rev-vdW-DF2 predicts that Zr<sub>2</sub>PdGe<sub>2</sub> (zirconium palladium germanide) (space group C2/m) has an electronic density of states near the Fermi level (within about 0.4 eV) of 0.490 states/eV per atom. SevenNet-l3i5 (machine-learned potential) predicts that a neutral vacant Pt site in MoCo<sub>4</sub>Pt intermetallic (space group F-43m) (24-site supercell, all Δμ = 0 relative to the elemental phases) has an E<sub>f</sub> of 1.88 eV. r²SCAN predicts that NaTl<sub>2</sub>CrCl<sub>6</sub> (sodium thallium chromium chloride) (space group P-3m1) has a theoretical E<sub>g</sub> of 2.57 eV. GGA-PBEsol predicts that Ag-site Au (site 2 of 3) in Ag<sub>2</sub>Cu intermetallic (space group P-3m1) (on 1 of 24 sublattice sites) has an electronic density of states near the Fermi level (within about 0.4 eV) of 0.279 states/eV per atom. HISS predicts that ordered In<sub>0.6</sub>Ga<sub>0.4</sub>As<sub>0.8</sub>Sb<sub>0.2</sub> (space group R3m) has a theoretical E<sub>g</sub> of 0.00 eV. rev-vdW-DF2 gives Ta<sub>2</sub>WTeS<sub>5</sub> (space group Cm) (remark: doubtful: the cell and its end members may not have kept one structure) an E<sub>mix</sub> (ref. Ta<sub>2</sub>WTe<sub>6</sub> and Ta<sub>2</sub>WS<sub>6</sub>, both C2/m) of -3.662 meV/atom. GGA-PBEsol predicts that a (100)-cut slab of AuCu<sub>2</sub>In<sub>4</sub> intermetallic (≈11-Å-thick layer with the outermost In substituted by Cd, indices in the ordered crystal's lattice basis) has an avg. NN distance r<sub>NN</sub> of 2.623 Å, an out-of-plane distance between the outermost atoms of 9.726 Å and a nearest-neighbour distance from a substitution site to the rest of the slab of 2.626 Å. HSE gives Ti substituting for Bi in Li2AgBiCl6 (space group R3) (1 in 4) (remark: doubtful: the run may have ended in a false, metastable or unconverged electronic or spin state) a theoretical widest band gap in the vicinity of the Fermi level of 2.789 eV and a theoretical energy gap between occupied and unoccupied states of 2.789 eV. r²SCAN predicts that VCo<sub>4</sub>Ni intermetallic (space group C2/m) (remark: doubtful) has an electronic density of states near the Fermi level (within about 0.4 eV) of 0.935 states/eV per atom, a spin polarisation of the electronic states near the Fermi level of -52.02 %, a largest single-site spin moment (m<sub>max</sub>) of 1.832 μ_B and an E<sub>mix</sub> (ref. VNi<sub>5</sub> and VCo<sub>5</sub>, both C2/m) of 9.407 meV/atom. GGA-PBEsol predicts that ordered Ba<sub>0.75</sub>Sr<sub>0.25</sub> (space group P-6m2) has a volume per atom of 56.4 Å^3/atom. PBEsol+SOC predicts that CrCo<sub>5</sub> intermetallic (space group C2/m) (remark: doubtful) has a net spin moment of 0.65 μ_B/atom. OFR2 gives In<sub>2</sub>Te<sub>3</sub> (indium telluride) (space group R-3c) (remark: doubtful: it includes the strain energy of another functional's geometry) a ΔH<sub>f</sub> of -0.29 eV atom⁻¹. In the lab, In2Te3 (F-43m) shows a formation enthalpy of -45.8 kcal/mol (298 K). PET-MAD-S 1.6 (machine-learned potential) gives TiRu3P2 (space group Pmc21) a volume per atom of 13.3 Å^3/atom. rev-vdW-DF2 gives HfTa<sub>3</sub>WC<sub>5</sub> (hafnium tantalum tungsten carbide) (space group I4mm) an electronic density of states near the Fermi level (within about 0.2 eV) of 0.325 states/eV per atom. HSE12 gives TiCoAl<sub>4</sub> intermetallic (space group Amm2) a theoretical E<sub>g</sub> of 0.00 eV. rev-vdW-DF2 predicts that cubic rubidium hexaiodopalladate has a theoretical E<sub>g</sub> of 0.00 eV. PET-OMat-S (machine-learned potential) predicts that the (0001) surface of Pd<sub>3</sub>Te<sub>2</sub> (palladium telluride) (space group R32) (10.6 Å thick) has a surface energy of 0.86 J/m2. SevenNet-0 (machine-learned potential) gives Sr<sub>4</sub>HfTi<sub>3</sub>O<sub>11</sub> (strontium hafnium titanium oxide) (space group Pm) an E<sub>mix</sub> (ref. Sr<sub>4</sub>Ti<sub>4</sub>O<sub>11</sub> and Sr<sub>4</sub>Hf<sub>4</sub>O<sub>11</sub>, both Pmm2) of -8.427 meV/atom. BEEF-vdW gives Se substituting for Te (site 4 of 5) in Cd2Zn3Te5 (space group R3m) (1 in 20) (remark: doubtful: it includes the strain energy of another functional's geometry) a substitution energy E<sub>sub</sub> of -0.23 eV. HSE gives the (11-20) surface of SrAu<sub>2</sub>AgZn<sub>2</sub> intermetallic (space group P-3m1) (4.5 Å thick) (remark: doubtful) an electronic density of states near the Fermi level (within about 0.2 eV) of 0.308 states/eV per atom. HISS predicts that Hf<sub>4</sub>GeC<sub>2</sub>Bi(11-20) surface (space group P-6m2) (8.3 Å thick) has a WF of 3.91 eV. rMS-RPBEl predicts that Mg-site Ag in CaMg<sub>2</sub>Ir intermetallic (space group Cmcm) (on 1 of 16 sublattice sites) has an electronic density of states near the Fermi level (within about 0.4 eV) of 0.416 states/eV per atom. HSE predicts that the (10-10) surface of MnNiSn intermetallic (space group P6<sub>3</sub>/mmc) (11.2 Å thick) has a net spin moment of 1.50 μ_B/atom. r²SCAN predicts that the (110) surface of Fe<sub>2</sub>PtPd intermetallic (space group P4/mmm) (9.5 Å thick) has a net spin moment of 1.77 μ_B/atom.